Simulation summary

When the (W_Hf–Ba_Hf) defect complex in monoclinic hafnium dioxide (lowest formation energy configuration for each q) is calculated with r²SCAN (remark: the supercell may bias an open shell's anisotropy; not checked against measurements), the dE_f/dε_∥ ((001) biaxial strain, tension positive, charge state -1, EF = E_VBM) is -273 meV/% and the slope of defect formation energy vs. tensile strain, uniaxial stress along [100], charge -1, Fermi level at the valence band edge is -147 meV/%.